Simulation summary

Q: What does PBEsol give for the (11-20) surface plane of HgZn2S3 [P3m1] (3.9 Å film)?
A: The surface energy γ is 0.30 J/m^2.